DFT results

[r²SCAN+rVV10] In2Te4S in P-1: E_f = -0.36 eV per atom
[DFT (r2SCAN)] RbNiN2 in P4/mmm: E_f = -0.13 eV per atom